r²SCAN gives Y8C3Te2 [P-1] an electric field gradient Vzz at Te of 4.42 ×10²¹ V/m² and a quadrupole asymmetry parameter for tellurium of 0.36.
r²SCAN+U predicts that RbBaMnO4 [Pnma] has a modulus of rigidity (G) of 24.5 GPa, an E-modulus of 63.9 GPa, a Poisson's ratio of 0.30, a ρ_calc of 4.74 g/cm³, a bulk modulus −V(∂P/∂V) of 54.1 GPa and a universal anisotropy factor AU of 0.40.
r²SCAN+SOC gives NbGaSr2O6 [C2/m] a valence-band spin splitting Δv of 0.00 meV, a linear spin-splitting coefficient for holes of 0.00 eV Å, a split-off gap in the conduction band of 0.10 eV, an energy separation of the spin-split conduction bands of 0.00 meV and a spin-splitting coefficient α for conduction electrons of 0.00 eV Å.
r²SCAN+rVV10 gives Sn2GeI6 [P-31m] an electric field gradient Vzz at I of 4.22 ×10²¹ V/m², a quadrupole asymmetry parameter for iodine of 0.85, a modulus of the iodine nuclear quadrupole coupling e²Qq/h of 70.2 MHz and a highest I NQR frequency of 19.0 MHz.
r²SCAN gives the 193Ir Mössbauer spectrum of SnIr3Te5 [P2/m] an average Mössbauer isomer shift (IS) referenced to iridium metal of -0.75 mm/s.
r²SCAN predicts that TiK8P4 [Fd-3m] has an Eg (r2SCAN, no SOC) of 0.91 eV.
r²SCAN+rVV10 predicts that UP2S7 [Fddd] has a net magnetic moment μ of 0.20 μB/atom.
r²SCAN+rVV10 shifted to the HSE06 gap predicts that NaK5O2Se [P4/mmm] has a no(589 nm) of 2.03 and a refractive index for 589 nm light polarised parallel to the c-axis of 2.01.
r²SCAN gives RhRuCoTa [Pmmm] a net magnetic moment μ of 0.00 μB/atom.
r²SCAN+rVV10 gives Ba2InZrTe5 [Cmc21] a Ba 5d contribution to N(EF) in states per eV per Ba atom of 0.048, an In 5s contribution to N(EF) in states per eV per In atom of 0.15, an In 5p contribution to N(EF) in states per eV per In atom of 0.034, a Zr 4d contribution to N(EF) in states per eV per Zr atom of 1.18, a Te 5s contribution to N(EF) in states per eV per Te atom of 0.005 and a Te 5p contribution to N(EF) in states per eV per Te atom of 0.071.
r²SCAN+rVV10 gives C11H10N2O2S2 [P-1] an elastic stiffness C44 of 6.7 GPa, an elastic stiffness C55 of 9.0 GPa, an elastic stiffness C66 of 6.1 GPa, an elastic stiffness C14 of -2.6 GPa, an elastic stiffness C15 of -1.4 GPa and an elastic stiffness C16 of -0.1 GPa.
r²SCAN predicts that Ga3Ni12Ta [P4/mmm] has a formation enthalpy of -0.31 eV per atom.
r²SCAN predicts that ZnRhHf4 [P4/mmm] has an electric field gradient Vzz at Rh of -3.61 ×10²¹ V/m², a quadrupole asymmetry parameter for rhodium of 0.00, an electric field gradient Vzz at Zn of -1.62 ×10²¹ V/m², a quadrupole asymmetry parameter for zinc of 0.00, a modulus of the zinc nuclear quadrupole coupling e²Qq/h of 4.77 MHz and a highest Zn NQR frequency of 1.43 MHz.
r²SCAN predicts that Ni5CrSb [P4/mmm] has a K0 of 168 GPa.
r²SCAN+U predicts that NiGeTeO6 [P-31c] has a modulus of the germanium nuclear quadrupole coupling e²Qq/h of 11.3 MHz, a highest Ge NQR frequency of 1.89 MHz, an electric field gradient Vzz at Te of 4.65 ×10²¹ V/m², a quadrupole asymmetry parameter for tellurium of 0.00, an electric field gradient Vzz at O of -12.4 ×10²¹ V/m² and a quadrupole asymmetry parameter for oxygen of 0.57.
r²SCAN+rVV10 shifted to the HSE06 gap predicts that LiRhI4 [C2/m] has a computed absorption threshold measured from the band-gap energy of 0.56 eV, a threshold energy for direct absorption of 10 per micrometer of 2.01 eV, an α_direct at λ = 589 nm of 24 per μm and a maximum theoretical PV efficiency for a 0.5-micrometer-thick absorber (direct absorption only) of 16.4 %.
r²SCAN gives AgAl2O6As [C2/c] an Ag 4d orbital occupancy per atom of 9.9, a DOS-weighted average of E − E_VBM over occupied Ag 4d states of -1.13 eV, an Al 3p orbital occupancy per atom of 0.7, a DOS-weighted average of E − E_VBM over occupied Al 3p states of -4.46 eV, an As 4s orbital occupancy per atom of 0.5 and a DOS-weighted average of E − E_VBM over occupied As 4s states of -10.06 eV.
r²SCAN predicts that LaYRh2B2N2 [P4mm] has a density of states at the Fermi energy of 0.21 per eV per atom.
r²SCAN+rVV10 gives InAgSeS [Cc] an elastic stiffness C11 of 73.2 GPa, an elastic stiffness C12 of 35.6 GPa, an elastic stiffness C13 of 45.4 GPa, an elastic stiffness C22 of 78.0 GPa, an elastic stiffness C23 of 48.7 GPa and an elastic stiffness C33 of 59.7 GPa.
r²SCAN predicts that AlZn2Ni2 [Imma] has an atomic volume of 13.3 Å3/atom.
r²SCAN predicts that the Mössbauer hyperfine parameters of 99Ru in RuMo4Zr9 [P6_3/mmc] has a Ru isomer shift δ (vs. Ru metal) of 0.45 mm/s, a Ru quadrupole interaction eQV_zz of 0.79 mm/s, an electric field gradient Vzz at Ru of 10.3 ×10²¹ V/m² and a quadrupole asymmetry parameter for ruthenium of 0.00.
r²SCAN gives ScCrPd14 [P4/mmm] a computed energy band gap of 0.00 eV.
r²SCAN predicts that AuNi5Se8 [F-43m] has a DOS at the Fermi level (SOC included) of 0.55 per eV per atom.
r²SCAN predicts that La5CoAu2 [Pbam] has an ε2 at 3 eV excluding the intraband (Drude) term of 9.7 and an ε2 at 5 eV excluding the intraband (Drude) term of 6.5.
r²SCAN gives TiCrLi2Se4 [P2/m] a Cr–Se nearest-neighbor distance of 2.57 angstrom, a Ti–Se nearest-neighbor distance of 2.61 angstrom and a Li–Se nearest-neighbor distance of 2.72 angstrom.
r²SCAN predicts that In6AuSr [P4/mmm] has a computed energy band gap of 0.00 eV.
r²SCAN+U+rVV10 gives Ti2LiBr8 [C2/m] a Ti local moment of 0.48 μB.
r²SCAN gives Al3Au4CuLa2 [P-4m2] a density of states at the Fermi energy of 0.48 per eV per atom.
r²SCAN+U predicts that Mn2IrO6 [Pnnm] has a computed energy gap Eg in the insulating spin channel of 2.02 eV.
r²SCAN+rVV10 gives In2Cu2Te3S [C2] a modulus of the indium nuclear quadrupole coupling e²Qq/h of 37.8 MHz, a highest In NQR frequency of 6.30 MHz, an electric field gradient Vzz at S of -5.56 ×10²¹ V/m², a quadrupole asymmetry parameter for sulfur of 0.80, a modulus of the sulfur nuclear quadrupole coupling e²Qq/h of 9.33 MHz and a highest S NQR frequency of 5.14 MHz.
r²SCAN+rVV10 predicts that AgC5O3NH4S [C2] has an Ag 4d orbital occupancy per atom of 9.9, a DOS-weighted average of E − E_VBM over occupied Ag 4d states of -1.60 eV, a C 2p orbital occupancy per atom of 2.7, a DOS-weighted average of E − E_VBM over occupied C 2p states of -5.50 eV, an O 2p orbital occupancy per atom of 4.8 and a DOS-weighted average of E − E_VBM over occupied O 2p states of -3.78 eV.
r²SCAN gives Cs3K2UO6 [C2/m] a net magnetic moment μ of 0.08 μB/atom.